Computed values

Zr4CN3 [P4/mmm], (110) surface, 6.9 Å film | HSEsol | computed band gap E_g: 0.00 eV
SrSnO₃ [Imma], C incorporated on the O sublattice (3-fold site), 1 in every 18 substituted | hybrid DFT (HSE06) | a-axis lattice constant: 5.738 Å | b: 8.134 Å | unit cell dimension c: 5.765 Å | mean dopant-site bond length (CN = 2): 2.134 Å | change in average atomic volume: 1.944 %